Calculated properties

r²SCAN+rVV10 predicts that PdH₂S₄O₁₄ [P2₁/c] has a K0 of 25 GPa.

r²SCAN predicts that Nb₂CoPd₅ [P-4m2] has a G-modulus of 85 GPa and a Young modulus of 224 GPa.

r²SCAN+U predicts that CrV₃O₈ [P-1] has an E_hull (compound itself excluded from the hull) of 5 meV atom⁻¹.

r²SCAN predicts that Ce₂Al₇ [Imma] has a crystal density of 4.27 g/cm^3, an E_hull (compound itself excluded from the hull) of 58 meV atom⁻¹, an E_coh of 4.03 eV atom⁻¹ and a DOS at the Fermi level of 0.72 per eV per atom.

r²SCAN predicts that BaP₃ [C2/m] has a theoretical band gap Eg of 0.8 eV.

r²SCAN gives thiospinel magnesium thiochromite a K0 of 88 GPa.

r²SCAN predicts that Ni4Pd4Ag [I4/mmm] has a K0 of 179 GPa.

r²SCAN gives CaYFe₄Si₄ [P4/mmm] a K0 of 112 GPa.